DFT-HSE06 predicts that interstitial W in alpha-Al2O3 in R-3c (charge +2, spin 1, about S6 symmetry, nucleus: Al with 6 O at 1.78 to 2.18 Å, 2.31 Å from the atom with the most spin, mean of 2 alike) has a quadrupole coupling eQVzz/h of ²⁷Al of -9.05 MHz, a field-gradient asymmetry η of 0.00, a net spin on the atom (in its Voronoi cell) of 0.004 electrons, a net s spin on the atom (in its PAW sphere) of -0.005 electrons, a net p spin on the atom (in its PAW sphere) of -0.004 electrons and a net d spin on the atom (in its PAW sphere) of 0.002 electrons.